| Compound | Case | Theory | Remark | Result |
|---|---|---|---|---|
| the aqueous cleavage of the Ge-Ge bond of Ge(OGeH3)2(GeH3)-GeH3 (a cluster model of germanium under its native oxide) by F⁻ | 3 further explicit waters, etchant at 1 mol/L, direct path with no adduct | PBE0-D3(BJ)/SMD//B3LYP-D4 | this method missed its lab check | G<sub>rel</sub> of the reactant complex (RC) at 25 °C, with the infinitely separated reactants set to zero 36.0 kJ mol⁻¹; ΔG<sub>rel</sub> of the first intermediate vs. separated reactants, bond broken and new group bonded to the center, 25 °C 108.8 kJ mol⁻¹; G(INT2) − G(separated reactants) at 25 °C (bond broken, new group on the center) 121.9 kJ mol⁻¹; free energy of the third activated complex (H transfer) relative to the sum of the individual reactant free energies at 25 °C 126.0 kJ mol⁻¹; free energy of the product complex with respect to the isolated reactants at 25 °C 47.2 kJ mol⁻¹ |
| cleavage of the SiH<sub>2</sub>-Si backbond by NH<sub>2</sub>O⁻ in water on an edge of the H-capped Si10 cage model of Si(100) | 3 further explicit waters, etchant at 1 mol/L, associative path | r2SCAN-D4/SMD//B3LYP-D4 | this method missed its lab check | G<sub>rel</sub> of the reactant complex (RC) at 25 °C, with the infinitely separated reactants set to zero 25.2 kJ mol⁻¹; ΔG‡(TS1) vs. separated reactants (Si–O formation, 25 °C) 26.5 kJ mol⁻¹; free energy of intermediate 1 (adduct) at 25 °C with respect to the separated reactants 3.2 kJ mol⁻¹; G(TS2) − G(separated reactants) for the Si–Si bond-breaking step at 25 °C 48.4 kJ mol⁻¹; G(INT2) − G(separated reactants) at 25 °C (bond broken, new group on the center) 16.5 kJ mol⁻¹; Gibbs energy at 25 °C of the third reaction intermediate (bond broken, new group bonded to the center) minus that of the separated reactants 52.3 kJ mol⁻¹ |
| aqueous oxidation of the Si-Ge bond of Si(OH)-Ge at a corner of a ten-atom cage cut from silicon and capped with H, as on a (111) face, with Si elsewhere (a cluster model of SiGe) by H2O2 | 3 further explicit waters, etchant at 1 mol/L, multistep oxidation | r2SCAN-D4/SMD//B3LYP-D4 | this method missed its lab check | G<sub>rel</sub> of the reactant complex (RC) at 25 °C, with the infinitely separated reactants set to zero 16.3 kJ mol⁻¹; free energy of intermediate 1 (adduct) at 25 °C with respect to the separated reactants 60.6 kJ mol⁻¹; relative Gibbs energy of TS2 (hydrogen transfer, 25 °C, separated reactants as zero) 61.8 kJ mol⁻¹; free energy of intermediate 2 (an adduct) with respect to the isolated reactants at 25 °C 60.2 kJ mol⁻¹; Gibbs energy of the third transition state relative to the separated reactants (Ge-O forms, Si-Ge breaks, O-O breaks and 3 H transfers, 25 °C) 52.1 kJ/mol; free energy of the product complex with respect to the isolated reactants at 25 °C -409.4 kJ mol⁻¹ |
| attack of aqueous OH⁻, accompanied by N(CH<sub>3</sub>)<sub>4</sub>⁺, that breaks the Ge–Ge bond of the Ge cluster model Ge(OH)<sub>3</sub>-GeH<sub>3</sub> | 3 further explicit waters, etchant at 1 mol/L, its parts already together, associative path | PBE0-D3(BJ)/SMD//B3LYP-D4 | this method missed its lab check | G<sub>rel</sub> of the reactant complex (RC) at 25 °C, with the infinitely separated reactants set to zero 4.6 kJ mol⁻¹; ΔG‡(TS1) vs. separated reactants (Ge–O formation, 25 °C) 32.7 kJ mol⁻¹; free energy of intermediate 1 (adduct) at 25 °C with respect to the separated reactants 15.3 kJ mol⁻¹; G(TS2) − G(separated reactants) for the Ge–Ge bond-breaking step at 25 °C 54.9 kJ mol⁻¹; G(INT2) − G(separated reactants) at 25 °C (bond broken, new group on the center) 50.7 kJ mol⁻¹; free energy of the third activated complex (H transfer) relative to the sum of the individual reactant free energies at 25 °C 66.0 kJ mol⁻¹ |
| aqueous cleavage of the Ge-Si bond of GeH2-Si on an edge of a ten-atom cage cut from silicon and capped with H, as on a (100) face, with Si elsewhere (a cluster model of SiGe) by OH⁻ | 3 further explicit waters, etchant at 1 mol/L, direct path with no adduct | ωB97M-V/C-PCM//B3LYP-D4 | this method missed its lab check | G<sub>rel</sub> of the reactant complex (RC) at 25 °C, with the infinitely separated reactants set to zero 41.2 kJ mol⁻¹; G(intermediate) − G(separated reactants) at 25 °C (bond broken, new group on the center) 77.1 kJ mol⁻¹; relative Gibbs energy of TS2 (hydrogen transfer, 25 °C, separated reactants as zero) 111.0 kJ mol⁻¹; free energy of the product complex with respect to the isolated reactants at 25 °C 50.3 kJ mol⁻¹ |
| aqueous cleavage of the Si-O bond of Si(OH)2-O in the ring Si(OH)2O(SiH2O) (a cluster model of strained SiO2) by OH⁻ with N(CH3)4⁺ | 3 further explicit waters, etchant at 1 mol/L, its parts already together, associative path | r2SCAN-D4/SMD//B3LYP-D4 | this method missed its lab check | G<sub>rel</sub> of the reactant complex (RC) at 25 °C, with the infinitely separated reactants set to zero -37.5 kJ mol⁻¹; Gibbs free energy of the first transition state (Si-O bond formation and 2 H transfers) relative to the separated reactants at 25 °C -7.5 kJ mol⁻¹; Gibbs free energy of the intermediate (adduct) relative to the separated reactants at 25 °C -55.7 kJ mol⁻¹; Gibbs free energy of TS2 (Si–O bond cleavage) relative to the separated reactants at 25 °C -48.8 kJ mol⁻¹; free energy of the product complex with respect to the isolated reactants at 25 °C -130.3 kJ mol⁻¹ |
| the aqueous cleavage of the Si-N bond of SiF3-N(SiH3)2 (a cluster model of silicon nitride) by acid hydrolysis with H3O⁺ | 6 further explicit waters, etchant at 1 mol/L, associative path | LC-ωPBE-D3(BJ)/SMD//B3LYP-D4 | this method missed its lab check; probably too high, as the hydronium must stay beside the bond | G<sub>rel</sub> of the reactant complex (RC) at 25 °C, with the infinitely separated reactants set to zero 34.8 kJ mol⁻¹; ΔG‡(TS1) vs. separated reactants (Si–O formation, 25 °C) 41.1 kJ mol⁻¹; free energy of intermediate 1 (adduct) at 25 °C with respect to the separated reactants 23.0 kJ mol⁻¹; free energy of intermediate 2 (an adduct) with respect to the isolated reactants at 25 °C 25.9 kJ mol⁻¹; free energy of the third activated complex (H transfer) relative to the sum of the individual reactant free energies at 25 °C 29.7 kJ mol⁻¹; free energy of adduct intermediate IM3 with respect to the isolated reactants at 25 °C 9.9 kJ mol⁻¹ |
| the aqueous cleavage of the Si-O bond of Si(OSiH3)F2-OSiH3 (a cluster model of SiO2) by water | 6 further explicit waters, in pure water, associative path | ωB97M-V/C-PCM//B3LYP-D4 | this method missed its lab check | G<sub>rel</sub> of the reactant complex (RC) at 25 °C, with the infinitely separated reactants set to zero 28.1 kJ mol⁻¹; ΔG‡(TS1) vs. separated reactants (Si–O formation, 25 °C) 44.7 kJ mol⁻¹; free energy of intermediate 1 (adduct) at 25 °C with respect to the separated reactants 35.1 kJ mol⁻¹; free energy of intermediate 2 (an adduct) with respect to the isolated reactants at 25 °C 36.7 kJ mol⁻¹; ΔG(isolated reactants → TS3) at 25 °C with Si-O bond breaking and H transfer in TS3 48.3 kJ mol⁻¹; free energy of the product complex with respect to the isolated reactants at 25 °C 33.7 kJ mol⁻¹ |
| H<sub>3</sub>PO<sub>4</sub>-assisted hydrolysis of the Si-O bond in the Si(OH)<sub>3</sub>-OSi(CH<sub>3</sub>)<sub>3</sub> cluster model of a silylated oxide or low-k film, in aqueous solution | 3 further explicit waters, etchant at 1 mol/L, associative path | r2SCAN-D4/SMD//B3LYP-D4 | this method missed its lab check | G<sub>rel</sub> of the reactant complex (RC) at 25 °C, with the infinitely separated reactants set to zero 12.2 kJ mol⁻¹; Gibbs free energy of the first transition state (Si-O bond formation and H transfer) relative to the separated reactants at 25 °C 68.9 kJ mol⁻¹; free energy of intermediate 1 (adduct) at 25 °C with respect to the separated reactants 63.7 kJ mol⁻¹; Gibbs free energy of TS2 (2 H transfers) relative to the separated reactants at 25 °C 71.6 kJ mol⁻¹; free energy of intermediate 2 (an adduct) with respect to the isolated reactants at 25 °C 73.9 kJ mol⁻¹; free energy of the product complex with respect to the isolated reactants at 25 °C 27.8 kJ mol⁻¹ |
| Si(C<sub>6</sub>H<sub>5</sub>)(OH)<sub>2</sub>-OSiH<sub>3</sub> + HF + H<sub>3</sub>O⁺ Si-O bond-cleavage step in water, on a cluster model of a low-κ film or silane monolayer | 3 further explicit waters, etchant at 1 mol/L, its parts already together, associative path | ωB97M-V/SMD//B3LYP-D4 | this method missed its lab check | G<sub>rel</sub> of the reactant complex (RC) at 25 °C, with the infinitely separated reactants set to zero 18.5 kJ mol⁻¹; Gibbs free energy of the first transition state (Si-F bond formation and 2 H transfers) relative to the separated reactants at 25 °C 53.4 kJ mol⁻¹; free energy of intermediate 1 (adduct) at 25 °C with respect to the separated reactants 19.9 kJ mol⁻¹; relative Gibbs energy of TS2 (hydrogen transfer, 25 °C, separated reactants as zero) 40.4 kJ mol⁻¹; free energy of intermediate 2 (an adduct) with respect to the isolated reactants at 25 °C 34.7 kJ mol⁻¹; free energy of the third activated complex (H transfer) relative to the sum of the individual reactant free energies at 25 °C 38.3 kJ mol⁻¹ |
| SnF<sub>3</sub>–OSn(OH)<sub>3</sub> + H<sub>3</sub>O⁺(aq) (Sn–O acid hydrolysis, SnO<sub>2</sub> cluster model) | 3 further explicit waters, etchant at 1 mol/L, hydrolysis | PBE0-D3(BJ)/SMD//B3LYP-D4 | this method missed its lab check; includes the metal's uptake of water; the metal may hold too few waters; forms with a further bridge, which can be much lower, were left out | G<sub>rel</sub> of the reactant complex (RC) at 25 °C, with the infinitely separated reactants set to zero -132.4 kJ mol⁻¹; TS ΔG relative to infinitely separated reactants, Sn-O cleavage and H transfer, 25 °C -72.7 kJ mol⁻¹; free energy of the product complex with respect to the isolated reactants at 25 °C -110.2 kJ mol⁻¹ |
| Si–Si bond oxidation by H<sub>2</sub>O<sub>2</sub> in the presence of HF in water (SiH(SiH<sub>3</sub>)F-SiH<sub>3</sub> cluster model of Si) | 3 further explicit waters, etchant at 1 mol/L, its parts already together, multistep oxidation | DLPNO-CCSD(T)/CBS//B3LYP-D4 plus ωB97M-V/SMD solvation | this method missed its lab check; a structure keeps a stray imaginary mode | G<sub>rel</sub> of the reactant complex (RC) at 25 °C, with the infinitely separated reactants set to zero 25.5 kJ mol⁻¹ |
| the aqueous cleavage of the Si-O bond of Si(OSiH3)(OH)2-OH (a cluster model of SiO2) by OH⁻ | 3 further explicit waters, etchant at 1 mol/L, associative path | r2SCAN-D4/SMD//B3LYP-D4 | this method missed its lab check | G<sub>rel</sub> of the reactant complex (RC) at 25 °C, with the infinitely separated reactants set to zero -21.9 kJ mol⁻¹; ΔG‡(TS1) vs. separated reactants (Si–O formation, 25 °C) 29.1 kJ mol⁻¹; Gibbs free energy of the intermediate (adduct) relative to the separated reactants at 25 °C 5.8 kJ mol⁻¹; G<sub>rel</sub> of transition state 2 (H transfer and Si–O bond rupture, 25 °C, zero at the isolated reactants) 34.5 kJ mol⁻¹; free energy of the product complex with respect to the isolated reactants at 25 °C -22.0 kJ mol⁻¹ |
| aqueous-phase scission of the silicon–oxygen bond in Si(OH)F<sub>2</sub>-OSiH<sub>3</sub> (a molecular model for SiO<sub>2</sub>) by HF | 1 further explicit water, etchant at 1 mol/L, associative path | DLPNO-CCSD(T)/CBS//B3LYP-D4 plus ωB97M-V/SMD solvation | this method missed its lab check | G<sub>rel</sub> of the reactant complex (RC) at 25 °C, with the infinitely separated reactants set to zero 24.2 kJ mol⁻¹; Gibbs free energy of the first transition state (Si-F bond formation and H transfer) relative to the separated reactants at 25 °C 51.5 kJ mol⁻¹; free energy of intermediate 1 (adduct) at 25 °C with respect to the separated reactants 48.0 kJ mol⁻¹; relative Gibbs energy of TS2 (hydrogen transfer, 25 °C, separated reactants as zero) 51.2 kJ mol⁻¹; free energy of intermediate 2 (an adduct) with respect to the isolated reactants at 25 °C 15.8 kJ mol⁻¹; ΔG‡ of TS3 (step with 2 H transfers) with respect to the separated reactants at 25 °C 58.9 kJ mol⁻¹ |
| the aqueous oxidation of the Si-Ge bond of Si(GeH3)3-GeH3 (a cluster model of SiGe) by H2O2 with HF | 3 further explicit waters, etchant at 1 mol/L, its parts already together, one-step oxidation | LC-ωPBE-D3(BJ)/SMD//B3LYP-D4 | this method missed its lab check | G<sub>rel</sub> of the reactant complex (RC) at 25 °C, with the infinitely separated reactants set to zero 21.2 kJ mol⁻¹; TS free energy vs. isolated reactants (Si-O and Ge-O made, Si-Ge and O-O broken, with 4 H transfers) at 25 °C 172.2 kJ mol⁻¹; free energy of the product complex with respect to the isolated reactants at 25 °C -386.5 kJ mol⁻¹ |
| HF<sub>2</sub>⁻-induced cleavage of the In-O bond in the In(OH)<sub>2</sub>(H<sub>2</sub>O)-OSn(OH)<sub>3</sub> cluster model of an In, Ga, Zn or Sn oxide (e.g. IGZO or ITO), in aqueous solution | 3 further explicit waters, etchant at 1 mol/L, a path on which the metal first binds the new group | r2SCAN-D4/SMD//B3LYP-D4 | this method missed its lab check; includes the metal's uptake of water; the metal may hold too few waters; forms with a further bridge, which can be much lower, were left out | G<sub>rel</sub> of the reactant complex (RC) at 25 °C, with the infinitely separated reactants set to zero -107.7 kJ mol⁻¹; Gibbs free energy of the first transition state (In-F bond formation and H transfer) relative to the separated reactants at 25 °C -89.2 kJ mol⁻¹; Gibbs free energy at 25 °C of intermediate Int1 (after the metal binds a new ligand other than water, before bond cleavage) referenced to the infinitely separated reactants -134.8 kJ mol⁻¹; free-energy barrier height of TS2 vs. free reactants (In–F made, In–O broken), 25 °C -103.9 kJ mol⁻¹; free energy of intermediate 2, with the bond unbroken and a new non-aqua ligand on the metal centre, relative to the isolated reactants at 25 °C -159.1 kJ mol⁻¹; free energy at 25 °C of the third activated complex (cleavage of the In-O bond) with the separated reactants taken as zero -107.3 kJ mol⁻¹ |